DFT results

Sr2TiRuO6 (space group I4/m, No. 87) by DFT (PBEsol) → lowest Γ-point phonon frequency excluding acoustic modes (imaginary reported as negative) 21.17 1/cm
CsRbLi2HfSe4 (space group P2) by hybrid DFT (HSE06) → ΔHf -1.5 eV atom⁻¹